When Sb hopping along Si⁴⁺-O-Si⁴⁺ in amorphous SiO2, model A (across 1: Si-O-Si 119°) is calculated with r²SCAN (CP2K, relaxed, force limit: 0.015, mesh: 1, spin orbit: False), the migration barrier is 0.22 eV. We ran HSE06 (VASP, on relaxed structures, arrangements: 3, test path: True) on As migration along Si³⁺-O-Si⁴⁺ at the Si(110)/SiO2 interface (model A, across site 4, Si-O-Si angle 129°) and found that its migration barrier is 0.56 eV. When boron migrating along Si(I)–Si(III)–O at the interface between (001)-oriented silicon and SiO2 (model A, total charge +1, entry 6 with Si–Si distance of 2.38 Å and Si–O–Si angle of 134°) is calculated with HSE06 (CP2K, on a learned potential's structure), the migration barrier is 1.29 eV. We ran PET-MAD (a learned potential) on Ga hopping along Si⁰-Si²⁺-O at a Si(110)/SiO2 interface, model E (entry 32: Si-Si 2.33 Å, Si-O-Si 138°) and found that its migration barrier is 0.93 eV.